transition-state theory on r2SCAN+rVV10 predicts that the reaction C2H3O2* + H2O → AcOH + OH* at a full inhibitor layer of acetic acid (bound by AcOH + OH* → C2H3O2* + H2O; 5.6 per nm²) on Cu2O(100) surface bearing 5.6 bridging OH groups per nm², representing the native oxide of copper (in-plane cell area 1.43 nm², pressure of the gas 10 Pa) (remark: this method missed its lab check on layers' densities and losses; the reference surface relaxed to a lower form) has a Arrhenius activation energy of desorption of the gaseous product (250 °C) of 0.79 eV, a log10 of the prefactor of desorption of the gaseous product in s⁻¹ (250 °C) of 17.8 and a log10 of the rate constant of desorption of the gaseous product in s⁻¹ (250 °C) of 10.1. transition-state theory on optB88-vdW//r2SCAN+rVV10 predicts that the reaction O-H* + HfCl4 → O-HfCl3* + HCl on a-SiO2 slab with 4.1 surface OH per nm² (in-plane cell area 1.45 nm², pressure of the gas 10 Pa) (remark: not checked against measurements; one patch of a glass that a learned potential made; the slab has a lower form) has a Arrhenius activation energy of desorption of the gaseous product (250 °C) of 0.41 eV and a log10 of the rate constant of desorption of the gaseous product in s⁻¹ (250 °C) of 11.7. transition-state theory on rev-vdW-DF2//r2SCAN+rVV10 predicts that the reaction O-H* + APTES → O-Si(OEt)2(C3H8N)* + EtOH (APTES = (3-aminopropyl)triethoxysilane) on a-HfO2 slab with 6.7 surface OH per nm² (in-plane cell area 1.19 nm², pressure of the gas 10 Pa) (remark: not checked against measurements; one patch of a glass that a learned potential made; with estimated vibrations) has a Arrhenius activation energy of desorption of the gaseous product (250 °C) of 0.53 eV and a log10 of the rate constant of desorption of the gaseous product in s⁻¹ (250 °C) of 11.2. transition-state theory on rev-vdW-DF2//r2SCAN+rVV10 gives the reaction [C2H3O2]* + Mo(cht)(CO)3 → [C2H3O2]Mo(cht)(CO)2* + CO (Mo(cht)(CO)3 = tricarbonyl(cycloheptatriene)molybdenum) at a full inhibitor layer of acetic acid (bound by AcOH + NH2* → C2H3O2* + NH3; 4.3 per nm²), less one molecule per cell, on NH2/NH-terminated amorphous Si3N4 (4.3 NH2/nm², 4.3 NH/nm²) (in-plane cell area 1.16 nm², pressure of the gas 10 Pa) (remark: not checked against measurements; its edge-sharing tetrahedra may be unusually reactive; one patch of a glass that a learned potential made; the separated products may be too high; the slab has a lower form; with estimated vibrations) a Arrhenius activation energy of desorption of the gaseous product (250 °C) of 0.64 eV and a log10 of the rate constant of desorption of the gaseous product in s⁻¹ (250 °C) of 7.5. transition-state theory on rev-vdW-DF2//r2SCAN+rVV10 gives the reaction [C2H5O]* + MoO2Cl2 → Cl* + [C2H5O]MoO2Cl at a full inhibitor layer of ethanol (bound by EtOH + OH* → C2H5O* + H2O; 4.1 per nm²), less one molecule per cell, on a-TiO2 slab with 4.1 surface OH per nm² (in-plane cell area 1.46 nm², pressure of the gas 10 Pa) (remark: not checked against measurements; in the adsorbed product the ligand only bridges to the surface; one patch of a glass that a learned potential made; with estimated vibrations) a Arrhenius activation energy of desorption of the gaseous product (400 °C) of 1.15 eV and a log10 of the rate constant of desorption of the gaseous product in s⁻¹ (400 °C) of 10.5. transition-state theory on rev-vdW-DF2//r2SCAN+rVV10 predicts that the reaction [O]* + Mo(CO)6 → [O]Mo(CO)5* + CO at a full inhibitor layer of pivalic acid (bound by tBuCOOH → C5H9O* + O* + ½ H2; 2.6 per nm²) on clean (110) facet of Mo (in-plane cell area 1.54 nm², pressure of the gas 10 Pa) (remark: not checked against measurements; with estimated vibrations) has a Arrhenius activation energy of desorption of the gaseous product (250 °C) of 1.43 eV and a log10 of the rate constant of desorption of the gaseous product in s⁻¹ (250 °C) of 5.3. transition-state theory on r2SCAN+rVV10 gives the reaction Mo(cht)(CO)3 → Mo(cht)(CO)2* + CO (Mo(cht)(CO)3 = tricarbonyl(cycloheptatriene)molybdenum) on a-Ta2O5 slab with 4.7 surface OH per nm² (in-plane cell area 1.27 nm², pressure of the gas 10 Pa) (remark: not checked against measurements; one patch of a glass that a learned potential made; other bonds change too; the slab has a lower form) a Arrhenius activation energy of desorption of the gaseous product (250 °C) of 0.43 eV, a log10 of the prefactor of desorption of the gaseous product in s⁻¹ (250 °C) of 15.4 and a log10 of the rate constant of desorption of the gaseous product in s⁻¹ (250 °C) of 11.2. transition-state theory on r2SCAN+rVV10 predicts that the reaction OH* + aniline → NHPh* + H2O on amorphous Al2O3 with 7.2 OH per nm² (1.11 nm² cell, gas at 10 Pa) (remark: not checked against measurements; one patch of a glass that a learned potential made; the slab has a lower form) has a Arrhenius activation energy of desorption of the gaseous product (250 °C) of 0.51 eV, a log10 of the prefactor of desorption of the gaseous product in s⁻¹ (250 °C) of 15.7 and a log10 of the rate constant of desorption of the gaseous product in s⁻¹ (250 °C) of 10.8. transition-state theory on HSE06-D3(BJ)//r2SCAN+rVV10 predicts that the reaction [C4H10O3P]H* + Ru(EtCp)2 → [C4H10O3P]Ru(EtCp)* + EtCpH (Ru(EtCp)2 = bis(ethylcyclopentadienyl)ruthenium) at a full inhibitor layer of butylphosphonic acid (bound by BuPO3H2 + OH* → PC4H10O3* + H2O; 4.5 per nm²), less one molecule per cell, on hydroxylated m-ZrO2(-111) slab carrying 4.5 bridging OH per nm² (in-plane cell area 1.33 nm², pressure of the gas 10 Pa) (remark: not checked against measurements; the reference layer relaxed to a lower form; with estimated vibrations) has a Arrhenius activation energy of desorption of the gaseous product (250 °C) of 0.91 eV and a log10 of the rate constant of desorption of the gaseous product in s⁻¹ (250 °C) of 7.6.